DFT results

DFT-r2SCAN run on monoclinic HfNiGe₂Si₂ (space group C2, no. 5), under an applied pressure of 5 GPa finished: volume per atom = 15 Å³ per atom